[HSE06] zircon-type HfSiO4, boron at the silicon position next to phosphorus at the silicon position, charge -1, spin 1/2, about C1 symmetry, nucleus: O with 1 P at 1.60 Å and 2 Hf at 2.21 to 2.27 Å, 1.6 Å from the atom with the most spin (remark: this charge is never the stable one): ¹⁷O HFC principal value Aii (lowest in magnitude) = -15.8 MHz, oxygen-17 hyperfine interaction tensor eigenvalue with the middle absolute value = -16.2 MHz, ¹⁷O A-tensor eigenvalue of largest magnitude = -29.7 MHz, A_iso^core(¹⁷O) = 2.88 MHz
[HSE06] monoclinic Ga2O3, sulfur at the oxygen position next to zinc at the gallium position, charge 0, spin 1/2, on the Ga site with 4 O at a mean 1.84 Å and the O site with 3 Ga at a mean 1.91 Å, about Cs symmetry, nucleus: O with 3 Ga at 1.84 to 1.95 Å, 2.89 Å from the atom with the most spin, mean of 2 alike (remark: this charge is never the stable one): ¹⁷O HFC principal value Aii (lowest in magnitude) = -6.31 MHz, oxygen-17 hyperfine interaction tensor eigenvalue with the middle absolute value = -6.73 MHz, ¹⁷O A-tensor eigenvalue of largest magnitude = -28.2 MHz, A_iso^core(¹⁷O) = 5.75 MHz